Within r2SCAN+U, Cu₁₅Mg₈NiO₃₂ (C2/m, no. 12) is found to have a maximum magnetic moment on an individual atom of 2.05 μB and a magnetization of 0.06 T.
PaHfTc₂ (Fm-3m, no. 225) was studied in r2SCAN, where its mean atomic volume equals 19 A^3/atom.